First-principles data

TaVO$_{5}$ in P2/m, under 5 GPa pressure by DFT-r2SCAN → maximum first-shell bond length around oxygen 2.078 angstrom, ΔV/V$_{0}$ -4.667 %
HgBa$_{2}$CuO$_{4}$ in P4/mmm, (001) biaxial strain, ε = +3% by DFT (LDA) (remark: doubtful) → maximum first-shell bond length around oxygen 1.958 angstrom
ordered Zr$_{0.25}$Ti$_{0.75}$O$_{2}$ in Cm, under 10 GPa pressure by DFT-PBE → maximum first-shell bond length around oxygen 2.143 angstrom, ΔV/V$_{0}$ -5.296 %
HfTiO4 in Pmmn, at 8 GPa by DFT-PBEsol → maximum first-shell bond length around oxygen 2.003 angstrom, ΔV/V$_{0}$ -3.809 %
Mg$_{4}$SnZnO$_{6}$ in P2/m, under 4 GPa pressure by DFT-PBEsol → maximum first-shell bond length around oxygen 2.383 angstrom, ΔV/V$_{0}$ -2.635 %
orthorhombic tridymite (SiO$_{2}$) in C222$_{1}$, (001) biaxial strain, ε = -2% by DFT-PBEsol → maximum first-shell bond length around oxygen 1.622 angstrom, ε$_{⊥}$ (normal to the (001) plane) 0.072 %